Computed values

r²SCAN ΔSCF run on amorphous In-Ga-Zn-O (In:Ga:Zn = 5:1:6), Zn atom (neighbours O at 1.94, 2.01 and 2.10 Å; H at 1.58 Å; nearest metal Zn at 2.73 Å; 1.58 Å from the defect) at interstitial H (charge -1; as H on metal; nearest metals Zn at 1.6 Å, In at 2.6 Å, Zn at 2.7 Å, Ga at 3.1 Å and Zn at 3.1 Å) (remark: not checked against measurements; a learned potential made the glass; usually not the lowest form at this charge; includes a lasting rearrangement of the glass; without the cell's charged background, about 0.2 eV higher per unit of positive charge) finished: core-level Zn 2p binding-energy shift (relative to its element's mean in the defect-free film) = 0.21 eV
r²SCAN on HSE06 geometries run on wurtzite GaN in P63mc, F on N's site next to Zn on Ga's site, charge 0, spin 1/2, about C1 symmetry, nucleus: N with 4 Ga at 1.94 to 1.96 Å, 1.96 Å from the atom with the most spin, the lower in isotropic coupling's size of 2 such (remark: this charge is never the stable one; in a test radical the isotropic part was over 25% off the all-electron value) finished: isotropic ¹⁴N hyperfine coupling a = 28.0 MHz, axial ¹⁴N hyperfine coupling b (A∥ = a + 2b) = 2.68 MHz
RPBE on r²SCAN geometries run on Ti5Si3 in P6_3/mcm, Ir diffusion by exchange with a vacancy, occupying the Ti lattice site, associated with a missing Ti atom (remark: not checked against measurements) finished: solute-vacancy binding energy (positive if they attract) = 0.31 eV
harmonic transition-state theory on RPBE//rev-vdW-DF2 run on ZrBr4_ads + H_ads → ZrBr3_ads + HBr_ads on the Al-terminated D023-ZrAl3(110) surface (remark: the path's real top is probably higher; only an estimate, as no saddle converged) finished: log10 of the forward rate constant in s⁻¹ (200 °C, per site at unit coverages) = -7.2, log10 of the forward rate constant in s⁻¹ (300 °C, per site at unit coverages) = -3.3, log10 of the forward rate constant in s⁻¹ (400 °C, per site at unit coverages) = -0.6, log10 of the backward rate constant in s⁻¹ (300 °C, per site at unit coverages) = 12.4
LAK on r²SCAN geometries run on α-Ga2O3 (R-3c) containing 2.6×10²¹ cm⁻³ substitutional In on Ga sites (6.25% site fraction), periodic neutral impurities, r2SCAN lattice of the undoped host, spin-orbit coupling neglected (remark: not checked against measurements) finished: number of free carriers per dopant in the host's bands = 0.00
LAK on r²SCAN geometries run on amorphous gallium-zinc oxide (1:1 Ga:Zn), Ga atom (with a share of the trapped electrons; neighbours O at 1.87, 1.89 and 1.90 Å; nearest metal Ga at 2.54 Å; 1.51 Å from the defect) at an O vacancy (charge 0; the missing O was bonded to 3 Ga; nearest metals Ga at 1.5 Å, Ga at 1.9 Å, Ga at 2.1 Å, Zn at 3.2 Å and Zn at 3.6 Å) (remark: such values missed their lab check; a learned potential made the glass; includes a lasting rearrangement of the glass) finished: quadrupole coupling C_Q of ⁷¹Ga = -13.8 MHz, field-gradient asymmetry η = 0.58
r²SCAN+rVV10//rev-vdW-DF2 run on the reaction CH3OH* → CH3* + OH* on Mo/Si-terminated tetragonal MoSi2(110) (remark: the same calculation in rev-vdW-DF2 missed its lab check) finished: activation barrier from the adsorbed reactant = 1.64 eV, energy of the transition state relative to the gas-phase reactant = 0.68 eV
PW6B95-D3(BJ)//ωB97X-D3(BJ) run on intermediate of the gas-phase ligand exchange Hf(N(CH3)2)4 + AlCl3 → Hf(N(CH3)2)3Cl + Al(N(CH3)2)Cl2, on the singlet surface, new bonds made with the old ones still present (remark: not checked against measurements) finished: enthalpy at 298 K relative to the separated reactants = -217.1 kJ/mol
optB88-vdW//rev-vdW-DF2 run on SiH2Cl2* → SiHCl2* + H* on Ru/Si-terminated CsCl-type RuSi(110) with 12.3 O/nm² preadsorbed, cell cross-section 0.97 nm^2 (remark: the same calculation in rev-vdW-DF2 missed its lab check on clean surfaces' barriers; the surface itself rearranges; it may split as it lands; the layer has a lower arrangement that the search missed; the search may have missed a lower arrangement of the layer; may include a further rebuilding of the surface; no saddle, and the path may rise further) finished: energy of the proposed path's top above the adsorbed reactant = 0.62 eV
HSE06 on r²SCAN geometries run on amorphous In-Ga-Zn-O (In:Ga:Zn = 1:2:1), O atom (bonded to 1 Ga and 3 Zn at 1.88 to 2.11 Å), defect-free, melt-quenched sample 6 (remark: such values missed their lab check; a learned potential made the glass) finished: quadrupole coupling C_Q of ¹⁷O = 5.01 MHz
RPBE//rev-vdW-DF2 run on adlayer of atomic Ni on Ni/Si-terminated NiSi(010) (axes b < a < c), cell cross-section 1.16 nm^2 (remark: not checked against measurements; the surface itself rearranges; at best metastable in rev-vdW-DF2; lies above a mixture of thinner and denser layers in rev-vdW-DF2) finished: mean formation energy per adsorbate (10.4 per nm², against Ni(s)) = -0.18 eV
RPBE//r²SCAN+rVV10 run on rutile TiO2(110) slab chlorinated to 2.6 terminal Cl and 2.6 bridging Cl per square nanometer, etch step *TiCl + HF(g) → *TiCl-F + H (on 1 O) (HF splitting its H-F bond), 1.15 nm^2 surface supercell (remark: not checked against measurements; includes the strain of a crowded layer; other bonds change too; sensitive to the slab's thickness; the product isn't quite the equation's) finished: reaction energy (from the separated reactants to the product) = -0.46 eV
r²SCAN run on Mo in Im-3m, Si-F pair (Si on Mo's site and F off-centre on a vacant Mo site), 108-site supercell finished: Si-F distance (in the most stable configuration found) = 2.65 Å
r²SCAN run on amorphous In-Ga-Zn-O (In:Ga:Zn = 10:1:1), H atom (neighbours In at 1.95 Å (which has 4 O), In at 2.02 Å (4 O); nearest O at 2.72 and 2.80 Å) at an O vacancy holding one H (charge +1; as H on metal; the missing O was bonded to 4 In; nearest metals In at 2.1 Å, In at 2.1 Å, In at 2.5 Å, In at 2.9 Å and Zn at 3.7 Å) (remark: such values missed their lab check, which had only other elements; a learned potential made the glass) finished: quadrupole coupling C_Q of ²H = 0.040 MHz, field-gradient asymmetry η = 0.54
rev-vdW-DF2 run on hydrogen-terminated germanium (100)-(2×1) with one hydrogen atom at each end of every dimer, band of the C-C stretch of CH3 bonded to C (mixed with the rock of CH3 bonded to C; the higher in wavenumber of 2 such; one mode per cell) at the reacting site after the step Ge-H* + Hf(NEtMe)4 → Ge-Hf(NEtMe)3* + HNEtMe, supercell cross-section 1.3 nm² (remark: the product may have lower forms) finished: mean length of the stretching bonds = 1.531 Å
r²SCAN+rVV10 run on CF2 adsorbed on bare Si(111), with adatoms and rest atoms (2×2), coverage 0.65 × 10¹⁴ cm⁻², molecular state (remark: the gap nearly closes, so it's sensitive to the cell and method; at best metastable, as a reacted form is lower in r2SCAN+rVV10; some Bader basins are ill defined) finished: net Bader charge on the adsorbate = -0.79 e